Simulation summary

- zinc-blende GaBi: PBEsol+D3 atomic volume 31.0 Å³/atom